Simulation summary

Zn-O cleavage step in wet etching of In, Ga, Zn or Sn oxide (e.g. IGZO or ITO) with aqueous HF (cluster model Zn(OH)(H2O)2-OSn(OH)3), 3 further explicit waters, etchant at 1 mol/L, a path on which the metal first binds the new group | ωB97M-V/SMD//B3LYP-D4 (remark: this method missed its lab check; the change with temperature is unreliable; the metal has fewer neighbors than in many solids, so may react far more easily than its film; the metal may hold too few waters; ωB97M-V's barriers on metals are below measured ones; forms with a further bridge, which can be much lower, were left out) | Gibbs energy of activation at 80 °C taken as the largest increase from the reactants or any preceding minimum: 43.7 kJ/mol | log10 of the pseudo-first-order Eyring rate constant per bond in s⁻¹ at 80 °C and 1 mol/L etchant: 6.4
the Σ85 (11 7 0)[001] symmetric tilt grain boundary in bcc Mo | r2SCAN meta-GGA (remark: this method missed its lab check) | excess energy of the grain boundary per unit area: 2.021 J m⁻² | V_exc per unit area: 0.21 Å